With DFT-HSE06, we obtain for SrMnOS (space group Cmc2₁) a theoretical bandgap of 3.65 eV.
Calculations on Ba₃Ta₂MoO₉ (space group P3̄m1) with DFT-HSE06 yield a theoretical bandgap of 0.00 eV.
With DFT-HSE06, we obtain for BaTm₂CoO₅ (space group Pnma) (remark: 4f levels left out) a theoretical bandgap of 3.90 eV.
Calculations on Ca2N2At (space group C2/c) with DFT-r2SCAN yield a theoretical bandgap of 0.14 eV.
Calculations on KDyMgBr6 (space group P-31c) with DFT-HSE06 (remark: 4f levels left out) yield a theoretical bandgap of 5.58 eV.
With DFT-HSE06, we obtain for C₁₂H₁₇AlK₄O₁₈ (space group P1̄) a theoretical bandgap of 6.18 eV.
With DFT-HSE06, we obtain for K₅PtAuO₂ (space group P4/mmm) a theoretical bandgap of 0.75 eV.
Calculations on Fe6PdPt5 (space group Immm) with DFT-HSE06 yield a theoretical bandgap of 0.00 eV.
With DFT-HSE06, we obtain for HgInI (space group P3m1) a theoretical bandgap of 0.00 eV.
Calculations on CaZrO₃ (space group I4/mcm) with DFT-HSE06 yield a theoretical bandgap of 5.36 eV.
Calculations on PdSe₂S₄Cl₂ (space group P1̄) with r2SCAN+rVV10 yield a theoretical bandgap of 1.46 eV.
With DFT-HSE06, we obtain for LiLaNiSn (space group F-43m) a theoretical bandgap of 0.56 eV.